Simulation summary

Formula; Space group; System; Functional; Remark; Result
TiN; Fm-3m; Pd in solid solution, element-rich limits at μi = μi(pure element) or where a vacancy formation energy reaches zero, other compounds neglected; RPBE on r²SCAN geometries; not checked against measurements; "Q_int (equilibrium, Ti-rich, from the most stable site) 6.16 eV; Q_int (equilibrium, N-rich, from the most stable site) 7.05 eV"
Ta2N; P-31m; Au in solid solution, element-rich limits at μi = μi(pure element) or where a vacancy formation energy reaches zero, other compounds neglected; PBEsol on r²SCAN geometries; not checked against measurements; "Q_int (equilibrium, Ta-rich, from the most stable site) 5.32 eV; Q_int (equilibrium, N-rich, from the most stable site) 6.90 eV"
CoSi2; Fm-3m; Mo in solid solution, element-rich limits at μi = μi(pure element) or where a vacancy formation energy reaches zero, other compounds neglected; PBEsol on r²SCAN geometries; not checked against measurements; "Q_int (equilibrium, Co-rich, from the most stable site) 2.96 eV; Q_int (equilibrium, Si-rich, from the most stable site) 2.83 eV"
WN; Pm-3m; Ti in solid solution, element-rich limits at μi = μi(pure element) or where a vacancy formation energy reaches zero, other compounds neglected; DFT (r2SCAN); "not checked against measurements; this route is in doubt"; "Q_int (equilibrium, W-rich, from the most stable site) 6.30 eV; Q_int (equilibrium, N-rich, from the most stable site) 6.30 eV"
TiSi2; Fddd; Au in solid solution, element-rich limits at μi = μi(pure element) or where a vacancy formation energy reaches zero, other compounds neglected; DFT (r2SCAN); not checked against measurements; "Q_int (equilibrium, Ti-rich, from the most stable site) 3.24 eV; Q_int (equilibrium, Si-rich, from the most stable site) 2.56 eV"
Ta; Im-3m; Cu in solid solution; DFT (r2SCAN); this method missed its lab check; activation energy for interstitial diffusion at equilibrium, referenced to the most stable site 2.79 eV
HfN; Fm-3m; dissolved Mn, rich limits set by the pure elements or spontaneous vacancies, ignoring other compounds; PBEsol on r²SCAN geometries; not checked against measurements; "Q_int (equilibrium, Hf-rich, from the most stable site) 5.26 eV; Q_int (equilibrium, N-rich, from the most stable site) 7.15 eV"
Ti5Si3; P6_3/mcm; Au in solid solution, element-rich limits at μi = μi(pure element) or where a vacancy formation energy reaches zero, other compounds neglected; PBEsol on r²SCAN geometries; not checked against measurements; "Q_int (equilibrium, Ti-rich, from the most stable site) 2.33 eV; Q_int (equilibrium, Si-rich, from the most stable site) 1.88 eV"